Simulation summary

Si4CSn3 [Cm] / PBEsol / mean distance from Sn to its nearest neighbour 2.572 Å